At the r²SCAN level, Cu13Ta4Nb8O36 (space group C2/m) shows a density of 5.69 g/cm³, a cohesive energy of 6.00 eV/atom and a states at Fermi level of 0.177 per eV per atom.

At the optB86b-vdW level, Y2I2Cl (space group C2/m) shows a density of 4.63 g/cm³ and an energy above competing phases of 42 meV/atom.

At the r²SCAN+rVV10 level, Th4Si3Bi (space group R-3m) shows a density of 8.74 g/cm³, an energy above competing phases of 5 meV/atom, a cohesive energy of 6.06 eV/atom and a states at Fermi level of 0.26 per eV per atom.

At the r²SCAN+U+rVV10 level, LiCuO2 (space group P2_1/m) shows a density of 4.39 g/cm³.

At the r²SCAN+U level, BeTa12Mo11O48 (space group Fmm2) shows a density of 7.79 g/cm³ and an energy above competing phases of 60 meV/atom.

At the r²SCAN level, Mo6NiZn3N2 (space group R32) shows a density of 9.34 g/cm³, an energy above competing phases of 8 meV/atom, a cohesive energy of 4.61 eV/atom and a states at Fermi level of 0.45 per eV per atom.

According to r²SCAN+rVV10, HfCu2As2 (space group P-3m1) has a density of 9.07 g/cm³, an energy above competing phases of 18 meV/atom, a cohesive energy of 4.74 eV/atom and a states at Fermi level of 0.12 per eV per atom.

According to r²SCAN+U, MnTi3GeO10 (space group C2/m) has a density of 4.33 g/cm³ and an energy above competing phases of 45 meV/atom.

According to r²SCAN+rVV10, Ba2AgO3 (space group C2/m) has a density of 6.64 g/cm³, a cohesive energy of 4.76 eV/atom and a states at Fermi level of 0.162 per eV per atom.

According to r²SCAN, NiRhGe2 (space group Pmn21) has a density of 8.88 g/cm³, an energy above competing phases of -2 meV/atom, a cohesive energy of 4.87 eV/atom and a states at Fermi level of 0.30 per eV per atom.

At the r²SCAN level, Cu3Au-type Ni3Sn shows a density of 9.76 g/cm³, an energy above competing phases of 6 meV/atom, a cohesive energy of 4.43 eV/atom and a states at Fermi level of 0.53 per eV per atom.

According to r²SCAN, CaSc2TeO7 (space group Cmcm) has a density of 4.64 g/cm³, an energy above competing phases of 39 meV/atom and a cohesive energy of 5.75 eV/atom.

At the r²SCAN+rVV10 level, Na2Ba2O3 (space group R-3m) shows a density of 5.03 g/cm³ and a cohesive energy of 4.37 eV/atom.

At the r²SCAN+rVV10 level, Li2CdSiSe4 (space group P2_1) shows a density of 4.08 g/cm³, an energy above competing phases of 8 meV/atom and a cohesive energy of 3.47 eV/atom.

At the r²SCAN level, Lu3Hf13AsTe31 (space group P3m1) shows a density of 7.38 g/cm³, an energy above competing phases of 39 meV/atom, a cohesive energy of 4.53 eV/atom and a states at Fermi level of 0.21 per eV per atom.

According to r²SCAN, KBa3Sn2TaO10 (space group P4/nmm) has a density of 6.80 g/cm³, an energy above competing phases of 4 meV/atom and a cohesive energy of 5.61 eV/atom.

According to r²SCAN, Zr5CSb3 (space group Pnma) has a density of 5.49 g/cm³, an energy above competing phases of 188 meV/atom, a cohesive energy of 5.55 eV/atom and a states at Fermi level of 0.45 per eV per atom.

At the r²SCAN+rVV10 level, LuYS3 (space group Pnma) shows a density of 5.33 g/cm³, an energy above competing phases of 22 meV/atom and a cohesive energy of 5.99 eV/atom.

According to r²SCAN, ZrO2 (space group P21/m) has a density of 5.73 g/cm³, an energy above competing phases of 38 meV/atom and a cohesive energy of 7.50 eV/atom. In experiments on ZrO2 (phase not stated), the density is 5.8 g/cm³ (ceramic, 298 K) and the cohesive energy is 7.573 eV per atom (heats of formation).

According to r²SCAN+rVV10, AlNbCl8 (space group Immm) has a density of 2.50 g/cm³, an energy above competing phases of 35 meV/atom and a cohesive energy of 3.76 eV/atom.

At the r²SCAN level, Ba2ZrSe2S2 (space group Pbam) shows a density of 4.65 g/cm³, an energy above competing phases of 156 meV/atom and a cohesive energy of 5.00 eV/atom.

According to r²SCAN+rVV10, Bi2Sc2In2S9 (space group P2_1/m) has a density of 4.91 g/cm³, an energy above competing phases of 20 meV/atom and a cohesive energy of 4.23 eV/atom.

At the r²SCAN+rVV10 level, Sr2Pb6La4V5S22 (space group P-1) shows a density of 5.50 g/cm³, an energy above competing phases of 3 meV/atom and a cohesive energy of 4.90 eV/atom.

According to r²SCAN+rVV10, Ba2CaH6 (space group Pnma) has a density of 3.77 g/cm³, an energy above competing phases of 27 meV/atom and a cohesive energy of 2.94 eV/atom.